Simulation summary

Q: What does DFT (PBE) give for GeSn2Te3 (space group P-3m1, No. 164) (+1.6% biaxial strain parallel to (10-10))?
A: The computed E_g is 0.00 eV.